r²SCAN gives Ca$_2$SrGeO [No. 123] an absorptive part of the interband relative permittivity at 0.5 eV of 5.7, an absorptive part of the interband relative permittivity at 0.75 eV of 6.6, an absorptive part of the interband relative permittivity at 1 eV of 7.0, an absorptive part of the interband relative permittivity at 1.25 eV of 7.4, an absorptive part of the interband relative permittivity at 1.5 eV of 7.9 and an absorptive part of the interband relative permittivity at 2 eV of 8.7.
r²SCAN predicts that Ir$_4$RhV$_5$ [No. 123] has an absorptive part of the interband relative permittivity at 0.5 eV of 30, an absorptive part of the interband relative permittivity at 0.75 eV of 25, an absorptive part of the interband relative permittivity at 1 eV of 25, an absorptive part of the interband relative permittivity at 1.25 eV of 27, an absorptive part of the interband relative permittivity at 1.5 eV of 33 and an absorptive part of the interband relative permittivity at 2 eV of 36.
r²SCAN gives Ga$_2$CuHf [No. 123] an absorptive part of the interband relative permittivity at 0.5 eV of 20, an absorptive part of the interband relative permittivity at 0.75 eV of 20, an absorptive part of the interband relative permittivity at 1 eV of 20, an absorptive part of the interband relative permittivity at 1.25 eV of 20, an absorptive part of the interband relative permittivity at 1.5 eV of 18 and an absorptive part of the interband relative permittivity at 2 eV of 19.
r²SCAN gives In$_4$Au$_3$MgSr$_2$ [No. 115] an absorptive part of the interband relative permittivity at 3 eV of 8.5 and an absorptive part of the interband relative permittivity at 5 eV of 4.8.
r²SCAN gives GaCe$_3$ [No. 221] an absorptive part of the interband relative permittivity at 0.5 eV of 69, an absorptive part of the interband relative permittivity at 0.75 eV of 67, an absorptive part of the interband relative permittivity at 1 eV of 62, an absorptive part of the interband relative permittivity at 1.25 eV of 60, an absorptive part of the interband relative permittivity at 1.5 eV of 38 and an absorptive part of the interband relative permittivity at 2 eV of 30.
r2SCAN+rVV10 gives La6RhSe3S2 [C2/m] an absorptive part of the interband relative permittivity at 0.5 eV of 55, an absorptive part of the interband relative permittivity at 0.75 eV of 30, an absorptive part of the interband relative permittivity at 1 eV of 20, an absorptive part of the interband relative permittivity at 1.25 eV of 11, an absorptive part of the interband relative permittivity at 1.5 eV of 6.8 and an absorptive part of the interband relative permittivity at 2 eV of 4.1.
r²SCAN predicts that CuPt$_6$Mo [No. 123] has an absorptive part of the interband relative permittivity at 0.5 eV of 59, an absorptive part of the interband relative permittivity at 0.75 eV of 80, an absorptive part of the interband relative permittivity at 1 eV of 84, an absorptive part of the interband relative permittivity at 1.25 eV of 65, an absorptive part of the interband relative permittivity at 1.5 eV of 59 and an absorptive part of the interband relative permittivity at 2 eV of 50.
r²SCAN gives InNb$_3$B$_2$ [No. 194] an absorptive part of the interband relative permittivity at 0.5 eV of 49, an absorptive part of the interband relative permittivity at 0.75 eV of 33, an absorptive part of the interband relative permittivity at 1 eV of 23, an absorptive part of the interband relative permittivity at 1.25 eV of 24, an absorptive part of the interband relative permittivity at 1.5 eV of 28 and an absorptive part of the interband relative permittivity at 2 eV of 18.
r²SCAN predicts that Zn$_2$Sr$_2$Ge [No. 12] has an absorptive part of the interband relative permittivity at 0.5 eV of 36, an absorptive part of the interband relative permittivity at 0.75 eV of 22, an absorptive part of the interband relative permittivity at 1 eV of 17, an absorptive part of the interband relative permittivity at 1.25 eV of 21, an absorptive part of the interband relative permittivity at 1.5 eV of 20 and an absorptive part of the interband relative permittivity at 2 eV of 14.
r²SCAN gives Pd$_3$Sc$_2$Ca [No. 123] an absorptive part of the interband relative permittivity at 0.5 eV of 44, an absorptive part of the interband relative permittivity at 0.75 eV of 28, an absorptive part of the interband relative permittivity at 1 eV of 29, an absorptive part of the interband relative permittivity at 1.25 eV of 17, an absorptive part of the interband relative permittivity at 1.5 eV of 9.3 and an absorptive part of the interband relative permittivity at 2 eV of 5.9.
r²SCAN predicts that TiCuIn2 [P4/mmm] has an absorptive part of the interband relative permittivity at 0.5 eV of 48, an absorptive part of the interband relative permittivity at 0.75 eV of 28, an absorptive part of the interband relative permittivity at 1 eV of 18, an absorptive part of the interband relative permittivity at 1.25 eV of 19, an absorptive part of the interband relative permittivity at 1.5 eV of 18 and an absorptive part of the interband relative permittivity at 2 eV of 18.
r²SCAN predicts that Al$_3$Ni$_{20}$B$_6$ [No. 225] has an absorptive part of the interband relative permittivity at 3 eV of 13 and an absorptive part of the interband relative permittivity at 5 eV of 6.4.
r²SCAN gives In$_2$La$_4$O [No. 139] an absorptive part of the interband relative permittivity at 3 eV of 7.9 and an absorptive part of the interband relative permittivity at 5 eV of 7.6.
r2SCAN+U predicts that Co$_2$NiLiF$_8$ [No. 65] has an absorptive part of the interband relative permittivity at 0.5 eV of 0.00, an absorptive part of the interband relative permittivity at 0.75 eV of 0.00, an absorptive part of the interband relative permittivity at 1 eV of 0.00, an absorptive part of the interband relative permittivity at 1.25 eV of 0.01, an absorptive part of the interband relative permittivity at 1.5 eV of 0.09 and an absorptive part of the interband relative permittivity at 2 eV of 0.32.
r²SCAN predicts that Au$_4$CaGe [No. 51] has an absorptive part of the interband relative permittivity at 0.5 eV of 74, an absorptive part of the interband relative permittivity at 0.75 eV of 53, an absorptive part of the interband relative permittivity at 1 eV of 40, an absorptive part of the interband relative permittivity at 1.25 eV of 25, an absorptive part of the interband relative permittivity at 1.5 eV of 21 and an absorptive part of the interband relative permittivity at 2 eV of 18.
r²SCAN gives CoYGe$_2$ [No. 63] an absorptive part of the interband relative permittivity at 0.5 eV of 38, an absorptive part of the interband relative permittivity at 0.75 eV of 29, an absorptive part of the interband relative permittivity at 1 eV of 20, an absorptive part of the interband relative permittivity at 1.25 eV of 16, an absorptive part of the interband relative permittivity at 1.5 eV of 16 and an absorptive part of the interband relative permittivity at 2 eV of 11.
r²SCAN predicts that AuCo$_2$Te$_4$ [No. 227] has an absorptive part of the interband relative permittivity at 3 eV of 12 and an absorptive part of the interband relative permittivity at 5 eV of 7.3.
r²SCAN predicts that GaAg$_3$Sr$_2$Ge$_4$ [No. 115] has an absorptive part of the interband relative permittivity at 3 eV of 13 and an absorptive part of the interband relative permittivity at 5 eV of 6.1.
r²SCAN predicts that Pt$_2$RhFe [No. 65] has an absorptive part of the interband relative permittivity at 0.5 eV of 78, an absorptive part of the interband relative permittivity at 0.75 eV of 53, an absorptive part of the interband relative permittivity at 1 eV of 42, an absorptive part of the interband relative permittivity at 1.25 eV of 44, an absorptive part of the interband relative permittivity at 1.5 eV of 41 and an absorptive part of the interband relative permittivity at 2 eV of 29.
r²SCAN gives Y$_6$Si$_2$PSe$_3$ [No. 12] an absorptive part of the interband relative permittivity at 0.5 eV of 0.91, an absorptive part of the interband relative permittivity at 0.75 eV of 1.8, an absorptive part of the interband relative permittivity at 1 eV of 3.8, an absorptive part of the interband relative permittivity at 1.25 eV of 7.6, an absorptive part of the interband relative permittivity at 1.5 eV of 10 and an absorptive part of the interband relative permittivity at 2 eV of 8.8.
r²SCAN predicts that YPd4Ge12 [Im-3] has an absorptive part of the interband relative permittivity at 0.5 eV of 98, an absorptive part of the interband relative permittivity at 0.75 eV of 70, an absorptive part of the interband relative permittivity at 1 eV of 55, an absorptive part of the interband relative permittivity at 1.25 eV of 36, an absorptive part of the interband relative permittivity at 1.5 eV of 28 and an absorptive part of the interband relative permittivity at 2 eV of 24.
r²SCAN gives Cu$_2$Ni$_5$W [No. 139] an absorptive part of the interband relative permittivity at 3 eV of 18 and an absorptive part of the interband relative permittivity at 5 eV of 6.8.
r²SCAN gives Zn$_9$Pd$_2$Ca [No. 191] an absorptive part of the interband relative permittivity at 3 eV of 14 and an absorptive part of the interband relative permittivity at 5 eV of 4.7.
r²SCAN gives Au$_4$AgMg$_2$Ba [No. 166] an absorptive part of the interband relative permittivity at 0.5 eV of 34, an absorptive part of the interband relative permittivity at 0.75 eV of 33, an absorptive part of the interband relative permittivity at 1 eV of 37, an absorptive part of the interband relative permittivity at 1.25 eV of 39, an absorptive part of the interband relative permittivity at 1.5 eV of 35 and an absorptive part of the interband relative permittivity at 2 eV of 21.
r²SCAN predicts that Ag$_2$Cu$_7$Ca$_3$ [No. 166] has an absorptive part of the interband relative permittivity at 0.5 eV of 125, an absorptive part of the interband relative permittivity at 0.75 eV of 70, an absorptive part of the interband relative permittivity at 1 eV of 33, an absorptive part of the interband relative permittivity at 1.25 eV of 21, an absorptive part of the interband relative permittivity at 1.5 eV of 12 and an absorptive part of the interband relative permittivity at 2 eV of 6.3.
r²SCAN predicts that Ga$_5$Cu$_6$Ba$_3$ [No. 71] has an absorptive part of the interband relative permittivity at 3 eV of 10 and an absorptive part of the interband relative permittivity at 5 eV of 5.5.
r²SCAN gives Tc$_5$Si$_3$ [No. 140] an absorptive part of the interband relative permittivity at 3 eV of 18 and an absorptive part of the interband relative permittivity at 5 eV of 12.
r²SCAN gives Ga$_3$Zn$_2$Sc [No. 65] an absorptive part of the interband relative permittivity at 0.5 eV of 46, an absorptive part of the interband relative permittivity at 0.75 eV of 27, an absorptive part of the interband relative permittivity at 1 eV of 31, an absorptive part of the interband relative permittivity at 1.25 eV of 39, an absorptive part of the interband relative permittivity at 1.5 eV of 36 and an absorptive part of the interband relative permittivity at 2 eV of 40.
r²SCAN predicts that WFe2 [P63/mmc] has an absorptive part of the interband relative permittivity at 3 eV of 22 and an absorptive part of the interband relative permittivity at 5 eV of 14.
r²SCAN gives RhPdAgSn [F-43m] an absorptive part of the interband relative permittivity at 3 eV of 8.7 and an absorptive part of the interband relative permittivity at 5 eV of 5.8.
r²SCAN predicts that Ir$_4$Sr$_3$Ge$_4$ [No. 217] has an absorptive part of the interband relative permittivity at 3 eV of 9.8 and an absorptive part of the interband relative permittivity at 5 eV of 7.2.
r²SCAN predicts that Pd$_4$Ca$_3$Ge$_4$ [No. 71] has an absorptive part of the interband relative permittivity at 3 eV of 6.5 and an absorptive part of the interband relative permittivity at 5 eV of 6.2.